Calculated properties

monoclinic Mn5PdS8 (C2/m) by HSE -> calculated band-gap energy 0.00 eV
triclinic (NO2)8Pd(AsF6)7F6 (P-1) by HSE -> calculated band-gap energy 1.67 eV
monoclinic HfZrO4 (P21/c) by DD-r2SCANH with spin-orbit coupling -> calculated band-gap energy 6.21 eV
cubic Mg3ZnS4 (P-43m) by DD-RSH-CAM with spin-orbit coupling -> calculated band-gap energy 5.07 eV